r²SCAN predicts that tetragonal Ag2MgGeTe4 (I-4, no. 82) has a density of 5.35 g/cm³, an energy above competing phases of 4 meV/atom and a cohesive energy of 2.88 eV/atom.
r²SCAN predicts that the (130) surface of Mg3V2O8 (Cmce) has an ionization energy of 7.67 eV.
perturbation theory (r2SCAN) gives orthorhombic Y2Te3 (Fddd, no. 70) an electronic permittivity, as AMSET was given it of 8.2.
r²SCAN predicts that α-Zn2V2O7 has an electronic permittivity of 4.15, a lowest optical vibration at Γ of 73 cm⁻¹, a highest vibration at Γ, with the longitudinal shift of 997 cm⁻¹ and a mean frequency of the polar vibrations of 245 cm⁻¹.